cubic rocksalt (B1) Zn₀.₆₇Mg₀.₃₃O with 16.7% beryllium substitution on the cation sublattice, zero external stress, random alloy modelled by one Zn₂₄Mg₁₆Be₈O₄₈ SQS
functional: LDA
remark: the same calculation in r2SCAN+rVV10 missed its lab check
energy relative to the wurtzite phase: 139.7 meV per formula unit

cubic (B1) Al₀.₇₅Sc₀.₂₅N with 18.8% Be on the cation sublattice and 6.25% compensating vacancies on the N sublattice, zero external stress, random alloy modelled by one Al₂₇Sc₁₂Be₉N₄₅ SQS
functional: r²SCAN
remark: the same calculation in r2SCAN+rVV10 missed its lab check
energy relative to the wurtzite phase: 150.7 meV per formula unit

zinc-blende-type AlN alloyed with Mg and Zr at cation fractions of 4.17% and 4.17%, respectively, zero external stress, random alloy modelled by one Al₄₄Mg₂Zr₂N₄₈ SQS
functional: PBEsol
remark: not checked against measurements
energy relative to the wurtzite phase: 61.9 meV per formula unit

NaCl-type GaN with 33.3% Mg and 16.7% Ta substitution on the cation sublattice, zero external stress, random alloy modelled by one Ga₂₄Mg₁₆Ta₈N₄₈ SQS
functional: r2SCAN+rVV10
remark: this method missed its lab check
energy relative to the wurtzite phase: 204.6 meV per formula unit

sphalerite-type AlN with Zr occupying 12.5% of the cation sublattice and compensating vacancies occupying 4.17% of it, zero external stress, random alloy modelled by one Al₄₀Zr₆N₄₈ SQS
functional: LDA
remark: not checked against measurements
energy relative to the wurtzite phase: 84.0 meV per formula unit

rock salt AlN with Mg on 8.33% of the cation sites and Hf on 8.33% of the cation sites, stress-free, one quasi-random Al40Mg4Hf4N48 cell
functional: HSE06 on r2SCAN+rVV10 geometries
remark: the same calculation in r2SCAN+rVV10 missed its lab check
energy relative to the wurtzite phase: 209.5 meV per formula unit

(Mg, O)-codoped GaN in the layered hexagonal structure (buckling fixed at zero, 4.17% cation and 4.17% anion substitution, respectively), zero external stress, random alloy modelled by one Ga₄₆Mg₂N₄₆O₂ SQS
functional: r²SCAN
remark: not checked against measurements
energy relative to the wurtzite phase: 451.5 meV per formula unit

cubic rocksalt (B1) Al₀.₇₅Sc₀.₂₅N with 4.17% lutetium substitution on the cation sublattice, zero external stress, random alloy modelled by one Al₃₄Sc₁₂Lu₂N₄₈ SQS
functional: r2SCAN+rVV10
remark: this method missed its lab check
energy relative to the wurtzite phase: 171.3 meV per formula unit

zinc-blende-type AlN alloyed with Zn and Ta at cation fractions of 8.33% and 4.17%, respectively, zero external stress, random alloy modelled by one Al₄₂Zn₄Ta₂N₄₈ SQS
functional: LDA
remark: not checked against measurements
energy relative to the wurtzite phase: 77.1 meV per formula unit

cubic (B1) GaN with 12.5% Zn on the cation sublattice and 4.17% compensating vacancies on the N sublattice, zero external stress, random alloy modelled by one Ga₄₂Zn₆N₄₆ SQS
functional: r²SCAN
remark: the same calculation in r2SCAN+rVV10 missed its lab check
energy relative to the wurtzite phase: 801.2 meV per formula unit

Gd-substituted AlN in the layered hexagonal phase, kept flat, with Gd at 33.3% cation-site occupancy, zero external stress, random alloy modelled by one Al₃₂Gd₁₆N₄₈ SQS
functional: LDA
remark: not checked against measurements
energy relative to the wurtzite phase: 212.3 meV per formula unit

h-BN-like GaN constrained to flat layers with 41.7% cation-site Sc forming continuous columns along [0001], Ga₂₈Sc₂₀N₄₈ cell at its equilibrium lattice parameters
functional: HSE06 on r2SCAN+rVV10 geometries
remark: not checked against measurements
energy relative to the wurtzite phase: 155.6 meV per formula unit

rock salt Al0.75Sc0.25N with Zn on 2.08% of the cation sites and O on 2.08% of the anion sites, stress-free, one quasi-random Al35Sc12ZnN47O cell
functional: r²SCAN
remark: the same calculation in r2SCAN+rVV10 missed its lab check
energy relative to the wurtzite phase: 210.4 meV per formula unit

cubic rocksalt (B1) GaN with 50% lutetium substitution on the cation sublattice, zero external stress, random alloy modelled by one Ga₂₄Lu₂₄N₄₈ SQS
functional: PBEsol
remark: the same calculation in r2SCAN+rVV10 missed its lab check
energy relative to the wurtzite phase: 207.8 meV per formula unit

zinc-blende-type AlN alloyed with B and Lu at cation fractions of 8.33% and 8.33%, respectively, zero external stress, random alloy modelled by one Al₄₀B₄Lu₄N₄₈ SQS
functional: HSE06 on r2SCAN+rVV10 geometries
remark: not checked against measurements
energy relative to the wurtzite phase: 53.3 meV per formula unit

Dy-substituted GaN in the layered hexagonal phase, kept flat, with Dy at 16.7% cation-site occupancy, zero external stress, random alloy modelled by one Ga₄₀Dy₈N₄₈ SQS
functional: HSE06 on r2SCAN+rVV10 geometries
remark: not checked against measurements
energy relative to the wurtzite phase: 369.6 meV per formula unit

sphalerite-structure Ga₀.₇₅Sc₀.₂₅N:Al (8.33 at.% of cations), zero external stress, random alloy modelled by one Ga₃₂Sc₁₂Al₄N₄₈ SQS
functional: HSE06 on r2SCAN+rVV10 geometries
remark: not checked against measurements
energy relative to the wurtzite phase: 58.0 meV per formula unit

sphalerite-structure ZnO:Mg (50 at.% of cations), zero external stress, random alloy modelled by one Zn₂₄Mg₂₄O₄₈ SQS
functional: LDA
remark: not checked against measurements
energy relative to the wurtzite phase: 31.2 meV per formula unit

rock salt GaN with Zn on 4.17% of the cation sites and Si on 4.17% of the cation sites, stress-free, one quasi-random Ga44Zn2Si2N48 cell
functional: PBEsol
remark: the same calculation in r2SCAN+rVV10 missed its lab check
energy relative to the wurtzite phase: 843.5 meV per formula unit

sphalerite-structure Al₀.₇₅Sc₀.₂₅N:Gd (8.33 at.% of cations), zero external stress, random alloy modelled by one Al₃₂Sc₁₂Gd₄N₄₈ SQS
functional: HSE06 on r2SCAN+rVV10 geometries
remark: not checked against measurements
energy relative to the wurtzite phase: 118.2 meV per formula unit

cubic rocksalt (B1) GaN with 33.3% scandium substitution on the cation sublattice, zero external stress, random alloy modelled by one Ga₃₂Sc₁₆N₄₈ SQS
functional: HSE06 on r2SCAN+rVV10 geometries
remark: the same calculation in r2SCAN+rVV10 missed its lab check
energy relative to the wurtzite phase: 415.4 meV per formula unit

layered hexagonal (held flat) GaN with Be on 2.08% of the cation sites and O on 2.08% of the anion sites, stress-free, one quasi-random Ga47BeN47O cell
functional: PBEsol
remark: not checked against measurements
energy relative to the wurtzite phase: 455.2 meV per formula unit

sphalerite-structure GaN:B (12.5 at.% of cations), zero external stress, random alloy modelled by one Ga₄₂B₆N₄₈ SQS
functional: HSE06 on r2SCAN+rVV10 geometries
remark: not checked against measurements
energy relative to the wurtzite phase: 5.1 meV per formula unit

zinc blende AlN with B on 16.7% of the cation sites and Y on 16.7% of the cation sites, stress-free, one quasi-random Al32B8Y8N48 cell
functional: LDA
remark: not checked against measurements
energy relative to the wurtzite phase: 52.7 meV per formula unit

rock salt GaN with In on 33.3% of the cation sites, stress-free, one quasi-random Ga32In16N48 cell
functional: LDA
remark: the same calculation in r2SCAN+rVV10 missed its lab check
energy relative to the wurtzite phase: 722.8 meV per formula unit

layered hexagonal (held flat) GaN with La on 33.3% of the cation sites, stress-free, one quasi-random Ga32La16N48 cell
functional: r²SCAN
remark: not checked against measurements
energy relative to the wurtzite phase: 281.9 meV per formula unit

layered hexagonal (held flat) AlN with Er on 25% of the cation sites, stress-free, one quasi-random Al36Er12N48 cell
functional: r2SCAN+rVV10
remark: not checked against measurements
energy relative to the wurtzite phase: 226.0 meV per formula unit

NaCl-type GaN with 33.3% Mg and 16.7% Nb substitution on the cation sublattice, zero external stress, random alloy modelled by one Ga₂₄Mg₁₆Nb₈N₄₈ SQS
functional: PBEsol
remark: the same calculation in r2SCAN+rVV10 missed its lab check
energy relative to the wurtzite phase: 198.5 meV per formula unit

zinc-blende-type Al₀.₆₇Sc₀.₃₃N alloyed with Mg and Hf at cation fractions of 2.08% and 2.08%, respectively, zero external stress, random alloy modelled by one Al₃₀Sc₁₆HfMgN₄₈ SQS
functional: LDA
remark: not checked against measurements
energy relative to the wurtzite phase: 117.4 meV per formula unit

sphalerite-structure Al₀.₆₇Sc₀.₃₃N:Gd (4.17 at.% of cations), zero external stress, random alloy modelled by one Al₃₀Sc₁₆Gd₂N₄₈ SQS
functional: PBEsol
remark: not checked against measurements
energy relative to the wurtzite phase: 117.2 meV per formula unit

NaCl-type GaN with 16.7% Zn and 16.7% Si substitution on the cation sublattice, zero external stress, random alloy modelled by one Ga₃₂Zn₈Si₈N₄₈ SQS
functional: HSE06 on r2SCAN+rVV10 geometries
remark: the same calculation in r2SCAN+rVV10 missed its lab check
energy relative to the wurtzite phase: 863.8 meV per formula unit

layered hexagonal (held flat) GaN with Gd on 50% of the cation sites, stress-free, one quasi-random Ga24Gd24N48 cell
functional: PBEsol
remark: not checked against measurements
energy relative to the wurtzite phase: 153.0 meV per formula unit